DFT results

We ran HSE06 on RaFeIO6 [P312] and found that its computed energy gap is 3.24 eV.

We ran HSE06 on the potassium yttrium neptunium oxide K4YNp3O12 [Im-3m] and found that its computed energy gap is 2.69 eV.

When the potassium calcium cerium oxide K2CaCeO4 [P2/m] is calculated with r²SCAN, the computed energy gap is 2.44 eV.

We ran HSE06 on NaEu(SeO4)2 [P-1] and found that its computed energy gap is 2.93 eV.

We ran HSE06 on TlLaSiS4 [P2_1] and found that its computed energy gap is 3.43 eV.

When intermetallic ScRuPtIn [F-43m] is calculated with HSE06, the computed energy gap is 0.00 eV.

When Sc2(SeO4)3 [P2_1/c] is calculated with HSE06, the computed energy gap is 6.12 eV.

We ran HSE06 on the bismuth manganese fluoride Bi2MnF8 [C2/m] and found that its computed energy gap is 5.08 eV.